bare WC(0001), ending in W, reaction HfCp(NMe2)3 → C11H22HfN3* + H* (by C-H scission; HfCp(NMe2)3 = (cyclopentadienyl)tris(dimethylamido)hafnium), 0.88 nm² cell, gas at 10 Pa
functional: transition-state theory on rev-vdW-DF2//r2SCAN+rVV10
remark: this method missed its lab check on sticking probabilities; crowded by its periodic images
activation energy of the reaction from the adsorbed state, from the local Arrhenius slope at 250 °C: 0.40 eV
log k (base 10, k in s⁻¹) for the surface reaction from the adsorbed state at 250 °C: 9.2
log10 of the rate constant of the reverse reaction in s⁻¹ at 250 °C: -4.6
log10 of the reactive sticking coefficient at 250 °C: 0.0

a-HfO$_2$ with an OH site density of 6.7 sites/nm², reaction [C6H6N]* + Hf(NO3)4 → NO3* + [C6H6N]Hf(NO3)3 at a full inhibitor layer of aniline (bound by aniline + OH* → C6H6N* + H2O; 4.2 per nm²), 1.19 nm² slab cell, gas phase at 10 Pa
functional: transition-state theory on rev-vdW-DF2//r2SCAN+rVV10
remark: not checked against measurements; from a constrained structure, not a true saddle; one patch of a glass that a learned potential made; the true top may be higher; with estimated vibrations
log₁₀ of the net reaction rate per surface site (s⁻¹) at 150 °C, side reactions ignored: -19.4
log₁₀ of the net reaction rate per surface site (s⁻¹) at 250 °C, side reactions ignored: -16.4
log₁₀ of the net reaction rate per surface site (s⁻¹) at 350 °C, side reactions ignored: -14.4

amorphous MoO$_3$ with 4.1 OH/nm² (model of the native oxide on Mo), reaction C4H12NSi* + H2 → C4H13NSi + H* at a full inhibitor layer of bis(dimethylamino)dimethylsilane (bound by SiMe2(NMe2)2 + H* → SiC4H12N* + C2H7N; 2.0 per nm²), 1.46 nm² supercell
functional: optB88-vdW//r2SCAN+rVV10
remark: r2SCAN+rVV10 missed its lab check on layers' densities and losses; one patch of a glass that a learned potential made
overall energy change of reaction from isolated reactants to isolated products: 2.00 eV

bare W(110), reaction Hf(NMe2)4 → C8H23HfN4* + H* (by C-H scission; Hf(NMe2)4 = tetrakis(dimethylamido)hafnium) at a full inhibitor layer of pentanenitrile (bound by BuCN → C5H8N* + ½ H2; 2.7 per nm²), 1.48 nm² cell
functional: r2SCAN+rVV10
q$_B$(reacting W, TS) from Bader charge analysis: 0.47 e
q$_B$(reacting C, TS) from Bader charge analysis: 0.49 e
q$_B$(reacting H, TS) from Bader charge analysis: -0.31 e

bare TiC(100), reaction Ru(EtCp)2 → C14H17Ru* + H* (by C-H scission; Ru(EtCp)2 = bis(ethylcyclopentadienyl)ruthenium) at a full inhibitor layer of butanethiol (bound by BuSH → C4H9S* + H*; 2.5 per nm²), less one molecule per cell,, 1.21 nm² cell, gas at 10 Pa
functional: transition-state theory on r2SCAN+rVV10
remark: not checked against measurements; an unconfirmed saddle; the product can fall back, so it assumes a further step that takes 1 s; with estimated vibrations
log₁₀ of the net reaction rate per surface site (s⁻¹) at 150 °C, side reactions ignored: -14.5
log₁₀ of the net reaction rate per surface site (s⁻¹) at 250 °C, side reactions ignored: -14.4
log₁₀ of the net reaction rate per surface site (s⁻¹) at 350 °C, side reactions ignored: -14.3

bare TiN(100), reaction [C4H9S]* + ZrCl4 → Cl* + [C4H9S]ZrCl3 at a full inhibitor layer of butanethiol (bound by BuSH → C4H9S* + ½ H2; 5.6 per nm²), 1.78 nm² cell, gas at 10 Pa
functional: transition-state theory on rev-vdW-DF2//r2SCAN+rVV10
remark: not checked against measurements; from a constrained structure, not a true saddle; the reference layer relaxed to a lower form; the top may be a constrained point on the way into the layer; with estimated vibrations
log k (base 10, k in s⁻¹) for the surface reaction from the adsorbed state at 250 °C: -16.6
log10 of the reactive sticking coefficient at 250 °C: -31.3

distorted cubic TaN(100), bare, inhibitor layer of bis(dimethylamino)dimethylsilane (bound by SiMe2(NMe2)2 → SiC4H12N* + C2H6N*), 1.54 nm² surface unit cell, packing density 0.6 molecules/nm²
functional: r2SCAN+rVV10
remark: its electronic state is in doubt
vacuum level relative to the Fermi level, E$_{vac}$ − E$_F$: 2.60 eV

bare tetragonal W2N(001), of the β-Mo2N type, reaction Ru(tmm)(CO)3 → C7H5O3Ru* + H* (by C-H scission, on the surface's metal atoms; Ru(tmm)(CO)3 = tricarbonyl(trimethylenemethane)ruthenium), 1.46 nm² cell
functional: r2SCAN+rVV10
remark: this method missed its lab check on barriers; the adsorbed molecule has a nearly broken bond; the slab has a lower form
activation barrier relative to the adsorbed state: 0.59 eV

wurtzite CoO(0001) with 5.7 bridging OH per nm² (a model of cobalt's native oxide), reaction O-[C4H12NSi]* + Hf(NMe2)4 → O-Hf(NMe2)3* + [C4H12NSi]NMe2 (Hf(NMe2)4 = tetrakis(dimethylamido)hafnium) at a full inhibitor layer of bis(dimethylamino)dimethylsilane (bound by SiMe2(NMe2)2 + H* → SiC4H12N* + C2H7N; 2.8 per nm²), 1.40 nm² cell, gas at 10 Pa
functional: transition-state theory on rev-vdW-DF2//r2SCAN+rVV10
remark: not checked against measurements; from a constrained structure, not a true saddle; other bonds change too; this method nearly closes the oxide's gap; with estimated vibrations
log k (base 10, k in s⁻¹) for the surface reaction from the adsorbed state at 250 °C: -34.9
log10 of the reactive sticking coefficient at 250 °C: -49.6

bare Mo(110), tris(tert-butoxy)(hydroxy)silane adsorbed on a full inhibitor layer of aniline (bound by aniline → C6H6N* + ½ H2; 2.6 per nm²), less one molecule per cell,, 1.54 nm² cell
functional: rev-vdW-DF2//r2SCAN+rVV10
remark: not checked against measurements
molecular ΔE$_{ads}$ (negative for binding): -1.23 eV

hydroxylated wurtzite ZnO(0001) (5.6 bridging OH/nm²), reaction O-H* + Hf(NMe2)4 → O-Hf(NMe2)3* + HNMe2 (Hf(NMe2)4 = tetrakis(dimethylamido)hafnium) at a full inhibitor layer of (dimethylamino)trimethylsilane (bound by SiMe3(NMe2) + H* → SiC3H9* + C2H7N; 2.8 per nm²), 1.44 nm² supercell
functional: rev-vdW-DF2//r2SCAN+rVV10
remark: not checked against measurements; the polar slab has an unscreened field
energy of the transition state with respect to the separated reactants: 2.82 eV
activation barrier relative to the adsorbed state: 3.32 eV
inhibitor-induced shift in transition-state energy (inhibited minus uninhibited surface, each at its best site): 5.32 eV
reaction energy before product desorption, relative to the separated reactants: 2.07 eV
overall energy change of reaction from isolated reactants to isolated products: 1.21 eV

unpassivated (010)-oriented NiSi (Pnma axes, with b the smallest lattice constant), reaction C4H9S* → C4H8 + SH* at a full inhibitor layer of butanethiol (bound by BuSH → C4H9S* + H*; 4.4 per nm²), 1.13 nm² supercell
functional: r2SCAN+rVV10
remark: this method missed its lab check on layers' densities and losses; the slab has a lower form
activation energy: 1.47 eV
reaction energy excluding product desorption: 0.98 eV
ΔE$_{rxn}$ (separated products): 1.58 eV
energy required to desorb the gaseous product: 0.60 eV

bare Ru(0001) surface, reaction C2H5S* → C2H5* + S* at a full inhibitor layer of diethyl disulfide (bound by Et2S2 → 2 C2H5S*; 2.5 per nm²), 1.57 nm² supercell
functional: rev-vdW-DF2//r2SCAN+rVV10
remark: r2SCAN+rVV10 missed its lab check on layers' densities and losses; the products may lie far above their lowest places
reaction energy excluding product desorption: 0.03 eV

a-SiO$_2$ with an OH site density of 4.1 sites/nm², reaction O-H* + TiBr4 → O-TiBr3* + HBr at a full inhibitor layer of (dimethylamino)trimethylsilane (bound by SiMe3(NMe2) + H* → SiC3H9* + C2H7N; 2.8 per nm²), less one molecule per cell,, 1.45 nm² slab cell, gas phase at 10 Pa
functional: transition-state theory on optB88-vdW//r2SCAN+rVV10
remark: not checked against measurements; one patch of a glass that a learned potential made; the slab has a lower form; with estimated vibrations
activation energy of the reaction from the adsorbed state, from the local Arrhenius slope at 400 °C: 0.68 eV
log k (base 10, k in s⁻¹) for the surface reaction from the adsorbed state at 400 °C: 7.7
log10 of the rate constant of the reverse reaction in s⁻¹ at 400 °C: 9.2
E$_a$,des of the gaseous product at 400 °C (Arrhenius): 0.28 eV
log10(k$_{des}$/s⁻¹) of the gaseous product at 400 °C: 12.9
log10 of the reactive sticking coefficient at 400 °C: -5.0

a-Al$_2$O$_3$ with an OH site density of 7.2 sites/nm², reaction O-H* + HfCl4 → O-HfCl3* + HCl at a full inhibitor layer of bis(dimethylamino)dimethylsilane (bound by SiMe2(NMe2)2 + H* → SiC4H12N* + C2H7N; 1.8 per nm²), 1.11 nm² slab cell, gas phase at 10 Pa
functional: transition-state theory on r2SCAN+rVV10
remark: not checked against measurements; a lower path may exist; from a constrained structure, not a true saddle; one patch of a glass that a learned potential made; the separated products may be too high; the slab has a lower form; the top may be a constrained point on the way into the layer; with estimated vibrations
log₁₀ of the net reaction rate per surface site (s⁻¹) at 150 °C, side reactions ignored: -1.8
log₁₀ of the net reaction rate per surface site (s⁻¹) at 250 °C, side reactions ignored: 0.8

bare Cu(111) surface, (2,4-dimethylpentadienyl)(ethylcyclopentadienyl)ruthenium adsorbed on a full inhibitor layer of acetic acid (bound by AcOH → C2H3O2* + ½ H2; 6.7 per nm²), less one molecule per cell,, 1.48 nm² slab cell, gas phase at 10 Pa
functional: transition-state theory on rev-vdW-DF2//r2SCAN+rVV10
remark: not checked against measurements; with estimated vibrations
log10(θ) at adsorption-desorption equilibrium for the intact molecule, 250 °C, reactions ignored: -10.0